First-principles data

RbTiTe2 (space group R3m) was studied in r2SCAN+rVV10, where its crystal density equals 5.31 g/cm³ and its cohesive energy per atom equals 3.65 eV atom⁻¹. Lu2AsO2 (space group Ibam) was studied in DFT (r2SCAN), where its crystal density equals 8.61 g/cm³, its formation energy with respect to competing phases equals 105 meV/atom and its cohesive energy per atom equals 6.36 eV atom⁻¹.